Relaxed structures from a DFT study of atomic H adsorbed on Ru(0001) precovered with 4.9 I per nm²

They can include metastable forms and reference structures, such as a clean host or a free molecule. Learned potentials proposed many of the starting structures, and made any amorphous part.

A slab (HI5Ru64), relaxed in rev-vdW-DF2 with the first 32 atoms held:
70
Lattice="10.8425 0 0 -5.4212 9.3898 0 0 0 22.5" pbc="T T F"
Ru 0 1.565 6
Ru 2.711 1.565 6
Ru 5.421 1.565 6
Ru 8.132 1.565 6
Ru -1.355 3.912 6
Ru 1.355 3.912 6
Ru 4.066 3.912 6
Ru 6.777 3.912 6
Ru -2.711 6.26 6
Ru 0 6.26 6
Ru 2.711 6.26 6
Ru 5.421 6.26 6
Ru -4.066 8.607 6
Ru -1.355 8.607 6
Ru 1.355 8.607 6
Ru 4.066 8.607 6
Ru 1.355 0.783 8.138
Ru 4.066 0.783 8.138
Ru 6.777 0.783 8.138
Ru 9.487 0.783 8.138
Ru 0 3.13 8.138
Ru 2.711 3.13 8.138
Ru 5.421 3.13 8.138
Ru 8.132 3.13 8.138
Ru -1.355 5.477 8.138
Ru 1.355 5.477 8.138
Ru 4.066 5.477 8.138
Ru 6.777 5.477 8.138
Ru -2.711 7.825 8.138
Ru 0 7.825 8.138
Ru 2.711 7.825 8.138
Ru 5.421 7.825 8.138
Ru 0.002 1.558 10.271
Ru 2.718 1.562 10.262
Ru 5.423 1.56 10.264
Ru 8.139 1.561 10.259
Ru -1.358 3.922 10.261
Ru 1.359 3.91 10.265
Ru 4.072 3.914 10.268
Ru 6.787 3.906 10.272
Ru -2.698 6.261 10.281
Ru -0.001 6.254 10.27
Ru 2.715 6.259 10.263
Ru 5.423 6.266 10.27
Ru -4.066 8.591 10.273
Ru -1.353 8.605 10.271
Ru 1.362 8.603 10.277
Ru 4.085 8.602 10.268
Ru 1.339 0.776 12.323
Ru 4.07 0.788 12.318
Ru 6.79 0.793 12.319
Ru 9.487 0.763 12.335
Ru 2.703 3.123 12.315
Ru 5.417 3.126 12.312
Ru 8.153 3.12 12.335
Ru 0.002 3.154 12.318
Ru -1.33 5.447 12.336
Ru 1.348 5.487 12.325
Ru 4.077 5.486 12.328
Ru -0.015 7.826 12.345
Ru 2.733 7.801 12.325
Ru 5.423 7.84 12.321
Ru 6.765 5.464 12.369
Ru -2.714 7.847 12.388
H -2.707 6.199 13.357
I 8.134 1.525 14.585
I 1.341 2.408 14.566
I 5.414 4.611 14.586
I -1.43 8.81 14.622
I 1.929 6.692 14.678

A slab (HI5Ru64), relaxed in rev-vdW-DF2 with the first 32 atoms held:
70
Lattice="10.8425 0 0 -5.4212 9.3898 0 0 0 22.5" pbc="T T F"
Ru 0 1.565 6
Ru 2.711 1.565 6
Ru 5.421 1.565 6
Ru 8.132 1.565 6
Ru -1.355 3.912 6
Ru 1.355 3.912 6
Ru 4.066 3.912 6
Ru 6.777 3.912 6
Ru -2.711 6.26 6
Ru 0 6.26 6
Ru 2.711 6.26 6
Ru 5.421 6.26 6
Ru -4.066 8.607 6
Ru -1.355 8.607 6
Ru 1.355 8.607 6
Ru 4.066 8.607 6
Ru 1.355 0.783 8.138
Ru 4.066 0.783 8.138
Ru 6.777 0.783 8.138
Ru 9.487 0.783 8.138
Ru 0 3.13 8.138
Ru 2.711 3.13 8.138
Ru 5.421 3.13 8.138
Ru 8.132 3.13 8.138
Ru -1.355 5.477 8.138
Ru 1.355 5.477 8.138
Ru 4.066 5.477 8.138
Ru 6.777 5.477 8.138
Ru -2.711 7.825 8.138
Ru 0 7.825 8.138
Ru 2.711 7.825 8.138
Ru 5.421 7.825 8.138
Ru 8.128 1.549 10.27
Ru 0.005 1.561 10.259
Ru 2.713 1.564 10.269
Ru 5.437 1.561 10.269
Ru -1.347 3.908 10.27
Ru 1.358 3.918 10.257
Ru 4.071 3.907 10.265
Ru 6.779 3.908 10.268
Ru -2.707 6.259 10.266
Ru 0.019 6.259 10.278
Ru 2.714 6.253 10.268
Ru 5.424 6.258 10.27
Ru -4.058 8.603 10.269
Ru -1.35 8.597 10.265
Ru 1.35 8.611 10.271
Ru 4.071 8.611 10.272
Ru 1.34 0.785 12.321
Ru 4.084 0.758 12.317
Ru 6.788 0.782 12.316
Ru 9.485 0.796 12.34
Ru 0.021 3.127 12.327
Ru 5.414 3.115 12.332
Ru 8.111 3.115 12.32
Ru 2.72 3.154 12.324
Ru 1.379 5.452 12.335
Ru 4.058 5.482 12.334
Ru 6.789 5.473 12.316
Ru -2.711 7.826 12.328
Ru 2.708 7.84 12.328
Ru 5.423 7.82 12.316
Ru -1.36 5.452 12.355
Ru 0.002 7.839 12.386
H 0.087 6.193 13.372
I 0.034 1.597 14.584
I 8.049 4.661 14.581
I 4.056 7.167 14.578
I -1.461 8.607 14.611
I 4.071 3.176 14.691

A slab (HI5Ru64), relaxed in rev-vdW-DF2 with the first 32 atoms held:
70
Lattice="10.8425 0 0 -5.4212 9.3898 0 0 0 22.5" pbc="T T F"
Ru 0 1.565 6
Ru 2.711 1.565 6
Ru 5.421 1.565 6
Ru 8.132 1.565 6
Ru -1.355 3.912 6
Ru 1.355 3.912 6
Ru 4.066 3.912 6
Ru 6.777 3.912 6
Ru -2.711 6.26 6
Ru 0 6.26 6
Ru 2.711 6.26 6
Ru 5.421 6.26 6
Ru -4.066 8.607 6
Ru -1.355 8.607 6
Ru 1.355 8.607 6
Ru 4.066 8.607 6
Ru 1.355 0.783 8.138
Ru 4.066 0.783 8.138
Ru 6.777 0.783 8.138
Ru 9.487 0.783 8.138
Ru 0 3.13 8.138
Ru 2.711 3.13 8.138
Ru 5.421 3.13 8.138
Ru 8.132 3.13 8.138
Ru -1.355 5.477 8.138
Ru 1.355 5.477 8.138
Ru 4.066 5.477 8.138
Ru 6.777 5.477 8.138
Ru -2.711 7.825 8.138
Ru 0 7.825 8.138
Ru 2.711 7.825 8.138
Ru 5.421 7.825 8.138
Ru 0.007 1.568 10.249
Ru 2.709 1.552 10.276
Ru 5.424 1.564 10.265
Ru 8.133 1.568 10.276
Ru -1.359 3.897 10.268
Ru 1.356 3.91 10.262
Ru 4.074 3.909 10.268
Ru 6.795 3.907 10.265
Ru -2.708 6.255 10.267
Ru 0.01 6.258 10.269
Ru 2.707 6.255 10.268
Ru 5.429 6.258 10.256
Ru -4.063 8.617 10.276
Ru -1.351 8.608 10.285
Ru 1.361 8.611 10.278
Ru 4.078 8.602 10.269
Ru 1.335 0.774 12.326
Ru 6.784 0.789 12.344
Ru 9.506 0.782 12.322
Ru -0.008 3.125 12.333
Ru 2.692 3.139 12.322
Ru 5.438 3.117 12.319
Ru 8.141 3.141 12.318
Ru -1.369 5.469 12.316
Ru 1.36 5.468 12.331
Ru 4.079 5.486 12.315
Ru 6.773 5.461 12.332
Ru 0.009 7.805 12.331
Ru 2.714 7.824 12.316
Ru 5.433 7.811 12.338
Ru 4.069 0.807 12.371
Ru -2.707 7.825 12.357
H 2.63 0.033 13.386
I 1.303 3.903 14.584
I 5.431 6.196 14.586
I -1.288 6.979 14.591
I 2.855 9.331 14.578
I 4.896 1.98 14.707

A slab (HI5Ru64), relaxed in rev-vdW-DF2 with the first 32 atoms held:
70
Lattice="10.8425 0 0 -5.4212 9.3898 0 0 0 22.5" pbc="T T F"
Ru 0 1.565 6
Ru 2.711 1.565 6
Ru 5.421 1.565 6
Ru 8.132 1.565 6
Ru -1.355 3.912 6
Ru 1.355 3.912 6
Ru 4.066 3.912 6
Ru 6.777 3.912 6
Ru -2.711 6.26 6
Ru 0 6.26 6
Ru 2.711 6.26 6
Ru 5.421 6.26 6
Ru -4.066 8.607 6
Ru -1.355 8.607 6
Ru 1.355 8.607 6
Ru 4.066 8.607 6
Ru 1.355 0.783 8.138
Ru 4.066 0.783 8.138
Ru 6.777 0.783 8.138
Ru 9.487 0.783 8.138
Ru 0 3.13 8.138
Ru 2.711 3.13 8.138
Ru 5.421 3.13 8.138
Ru 8.132 3.13 8.138
Ru -1.355 5.477 8.138
Ru 1.355 5.477 8.138
Ru 4.066 5.477 8.138
Ru 6.777 5.477 8.138
Ru -2.711 7.825 8.138
Ru 0 7.825 8.138
Ru 2.711 7.825 8.138
Ru 5.421 7.825 8.138
Ru 5.418 1.549 10.27
Ru 0.003 1.564 10.269
Ru 2.727 1.561 10.269
Ru 8.137 1.562 10.259
Ru -1.353 3.918 10.257
Ru 1.36 3.907 10.265
Ru 4.069 3.908 10.269
Ru 6.784 3.908 10.27
Ru -2.691 6.259 10.279
Ru 0.003 6.253 10.268
Ru 2.714 6.258 10.269
Ru 5.424 6.259 10.266
Ru -4.061 8.597 10.265
Ru -1.361 8.611 10.271
Ru 1.36 8.612 10.273
Ru 4.074 8.603 10.269
Ru 1.373 0.759 12.317
Ru 4.078 0.782 12.316
Ru 6.774 0.797 12.341
Ru 9.472 0.785 12.321
Ru 2.704 3.115 12.332
Ru 5.401 3.116 12.32
Ru 8.153 3.128 12.327
Ru 0.008 3.154 12.324
Ru -1.331 5.452 12.336
Ru 1.347 5.482 12.335
Ru 4.079 5.474 12.317
Ru -0.003 7.841 12.328
Ru 2.712 7.82 12.317
Ru 5.42 7.826 12.329
Ru 6.773 5.453 12.354
Ru -2.708 7.841 12.387
H -2.621 6.194 13.373
I 8.169 1.603 14.585
I 5.339 4.665 14.581
I 1.345 7.168 14.579
I -4.172 8.61 14.61
I 1.36 3.184 14.689

A slab (HI5Ru64), relaxed in rev-vdW-DF2 with the first 32 atoms held:
70
Lattice="10.8425 0 0 -5.4212 9.3898 0 0 0 22.5" pbc="T T F"
Ru 0 1.565 6
Ru 2.711 1.565 6
Ru 5.421 1.565 6
Ru 8.132 1.565 6
Ru -1.355 3.912 6
Ru 1.355 3.912 6
Ru 4.066 3.912 6
Ru 6.777 3.912 6
Ru -2.711 6.26 6
Ru 0 6.26 6
Ru 2.711 6.26 6
Ru 5.421 6.26 6
Ru -4.066 8.607 6
Ru -1.355 8.607 6
Ru 1.355 8.607 6
Ru 4.066 8.607 6
Ru 1.355 0.783 8.138
Ru 4.066 0.783 8.138
Ru 6.777 0.783 8.138
Ru 9.487 0.783 8.138
Ru 0 3.13 8.138
Ru 2.711 3.13 8.138
Ru 5.421 3.13 8.138
Ru 8.132 3.13 8.138
Ru -1.355 5.477 8.138
Ru 1.355 5.477 8.138
Ru 4.066 5.477 8.138
Ru 6.777 5.477 8.138
Ru -2.711 7.825 8.138
Ru 0 7.825 8.138
Ru 2.711 7.825 8.138
Ru 5.421 7.825 8.138
Ru 0.003 1.562 10.27
Ru 2.719 1.56 10.268
Ru 5.425 1.574 10.262
Ru 8.136 1.558 10.267
Ru -1.353 3.91 10.27
Ru 1.357 3.916 10.27
Ru 4.085 3.906 10.264
Ru 6.777 3.903 10.27
Ru -2.706 6.266 10.272
Ru 0.009 6.256 10.28
Ru 2.717 6.255 10.268
Ru 5.421 6.267 10.261
Ru -4.069 8.595 10.272
Ru -1.35 8.604 10.26
Ru 1.356 8.603 10.278
Ru 4.081 8.605 10.274
Ru 1.339 0.774 12.318
Ru 4.089 0.792 12.325
Ru 6.786 0.801 12.325
Ru 9.484 0.772 12.335
Ru 0.01 3.118 12.32
Ru 2.721 3.112 12.32
Ru 5.413 3.123 12.313
Ru 8.12 3.129 12.329
Ru -1.387 5.456 12.348
Ru 4.085 5.462 12.322
Ru 6.77 5.489 12.321
Ru -2.718 7.844 12.346
Ru 2.735 7.809 12.336
Ru 5.437 7.823 12.312
Ru 1.406 5.464 12.373
Ru -0.018 7.857 12.361
H 0.013 6.188 13.297
I 1.31 2.341 14.57
I 8.046 4.776 14.586
I 2.863 6.118 14.614
I -1.36 8.71 14.604
I 8.131 0.731 14.689
